First-principles data

At the GGA-PBEsol level, monoclinic MgIn [C2/m, #12] shows a DOS near E<sub>F</sub> (about ±0.2 eV) of 0.420 states/eV per atom.
According to HSE, orthorhombic V<sub>2</sub>RhPt [Cmmm, #65] has a DOS near E<sub>F</sub> (about ±0.2 eV) of 0.577 states/eV per atom and a mean magnitude of the group velocity on the Fermi surface of 6.247 10⁵ m/s.
At the r²SCAN level, Heusler FeCo<sub>2</sub>Ga ((001) plane strained biaxially by -1.6%) shows a DOS near E<sub>F</sub> (about ±0.2 eV) of 0.367 states/eV per atom, a mean magnitude of the group velocity on the Fermi surface of 5.143 10⁵ m/s, a spin polarization ratio near the Fermi energy of -0.10 %, a maximum atom-resolved spin moment of 2.903 Bohr magnetons, an energy difference ΔE with respect to the unstrained lattice of 4.733 meV per atom and a mean in-plane stress (negative in compression) of -3.961 GPa.
At the rev-vdW-DF2 level, tetragonal LaLiIn<sub>5</sub> [P4/mmm, #123] shows a DOS near E<sub>F</sub> (about ±0.2 eV) of 0.440 states/eV per atom.
At the GGA-PBEsol level, tetragonal Ti<sub>3</sub>RuZn<sub>2</sub> [P4/mmm, #123] (+3% [001] uniaxial strain, lateral dimensions fixed) shows a DOS near E<sub>F</sub> (about ±0.2 eV) of 0.494 states/eV per atom, an energy difference ΔE with respect to the unstrained lattice of 6.041 meV per atom and a uniaxial stress σ (positive in tension) of 4.785 GPa.
According to AM05, orthorhombic Nb<sub>5</sub>VRhNi [Pmm2, #25] has a DOS near E<sub>F</sub> (about ±0.2 eV) of 0.905 states/eV per atom.
According to GGA-PBEsol, hexagonal LuNi<sub>3</sub>Si<sub>2</sub> [P6/mmm, #191] has a DOS near E<sub>F</sub> (about ±0.2 eV) of 0.676 states/eV per atom.
According to GGA-PBEsol, orthorhombic CoPtCuAl<sub>3</sub> [Pmm2, #25] has a DOS near E<sub>F</sub> (about ±0.2 eV) of 0.896 states/eV per atom, a spin polarization ratio near the Fermi energy of -60.77 % and a maximum atom-resolved spin moment of 1.364 Bohr magnetons.
At the r²SCAN level, cubic WSi [P2<sub>1</sub>3, #198] (in the CrSi lattice) shows a DOS near E<sub>F</sub> (about ±0.2 eV) of 0.443 states/eV per atom.
At the SOGGA level, TaRuCoCu [Pmmm] shows a DOS near E<sub>F</sub> (about ±0.2 eV) of 0.803 states/eV per atom, a mean magnitude of the group velocity on the Fermi surface of 2.487 10⁵ m/s, a spin polarization ratio near the Fermi energy of -51.20 % and a maximum atom-resolved spin moment of 0.510 Bohr magnetons.
At the r²SCAN level, GeSe [P63/mmc] (-1.2% biaxial strain in the (10-10) plane) shows a DOS near E<sub>F</sub> (about ±0.2 eV) of 0.143 states/eV per atom, an energy difference ΔE with respect to the unstrained lattice of 2.249 meV per atom and a mean in-plane stress (negative in compression) of -1.354 GPa.
According to optB86b-vdW, orthorhombic VFeIrNi [Pmmm, #47] ((001) plane strained biaxially by -0.5%) (remark: doubtful) has a DOS near E<sub>F</sub> (about ±0.2 eV) of 0.679 states/eV per atom, a mean magnitude of the group velocity on the Fermi surface of 3.142 10⁵ m/s, a spin polarization ratio near the Fermi energy of -28.71 % and a maximum atom-resolved spin moment of 1.892 Bohr magnetons.
At the HSE level, orthorhombic Hf<sub>3</sub>ZnO [Cmcm, #63] (in the Hf<sub>3</sub>NiO lattice) shows a DOS near E<sub>F</sub> (about ±0.2 eV) of 0.364 states/eV per atom.
According to HSE12s, HfFePd6 [P4/mmm] (-2.4% biaxial strain in the (001) plane, other dimensions held) has a DOS near E<sub>F</sub> (about ±0.2 eV) of 0.191 states/eV per atom, a spin polarization ratio near the Fermi energy of -2.99 % and a maximum atom-resolved spin moment of 4.053 Bohr magnetons.
At the GGA-PBEsol level, orthorhombic NiAg<sub>5</sub> [Cmmm, #65] (in the PdAg<sub>5</sub> lattice) shows a DOS near E<sub>F</sub> (about ±0.2 eV) of 0.391 states/eV per atom.
At the HISS level, orthorhombic TiRhPtCu [Pmmm, #47] (pressure: 4.5 GPa) shows a DOS near E<sub>F</sub> (about ±0.2 eV) of 0.134 states/eV per atom.